Simulation summary

Calculations on an O vacancy with added H near the interface of SiO2 on Si0.75Ge0.25(001) strained to Si (d_int = 0.4 Å (in a-SiO2, from interface #1)) with DFT (r2SCAN) (remark: one site in one model; one charge is only metastable; its rebonding leaves an atom further out short of a bond; its depth differs with its charge; the same calculation in HSE06 missed its lab check) yield an ε(0/-1) − E_VBM, Si0.75Ge0.25 of 0.69 eV. With HISS, we obtain for a Ge vacancy near the interface of pseudomorphic Si on Si0.75Ge0.25(001) (2.1 Å into the Si0.75Ge0.25 from interface 1, at a site bonded to 4 Si) (remark: one site in one model; a nearby site is lower; a lower state of another sort isn't counted; the same calculation in HSE06 missed its lab check) an ε(+1/0) − E_VBM, Si0.75Ge0.25 of 0.32 eV, an ε(0/-1) − E_VBM, Si0.75Ge0.25 of 0.61 eV and an ε(-1/-2) − E_VBM, Si0.75Ge0.25 of 0.98 eV.